We ran r2SCAN on the V2MgSe4 (010) surface in #12 (6.8 Å thick) and found that its theoretical direct gap Eg,dir is 0.484 eV.

We ran LDA on an atomically thin sheet of ordered Sn0.5Ge0.5Se2 in #15 (2-layer stack) and found that its theoretical direct gap Eg,dir is 0.313 eV.

We ran HSE06 on the HgTl2Br4 (100) surface in #12 (11.8 Å thick) and found that its theoretical direct gap Eg,dir is 2.853 eV.

When SnNa4Se4 in #114 is calculated with r2SCAN, the theoretical direct gap Eg,dir is 2.026 eV.

When In2ScN3 in #164 is calculated with r2SCAN, the theoretical direct gap Eg,dir is 1.639 eV.

When the AuLaS2 (010) surface in #12 (11.5 Å thick) is calculated with HSE03, the theoretical direct gap Eg,dir is 2.334 eV.

When a (11-20)-oriented film of ScKSe2 (slab thickness of about 14 Å, surface indexed in the ordered cell) is calculated with HSE06, the theoretical direct gap Eg,dir is 2.411 eV.

When ordered In0.25Ga0.75P0.25As0.75 in #160 is calculated with r²SCAN+D4, the theoretical direct gap Eg,dir is 0.543 eV.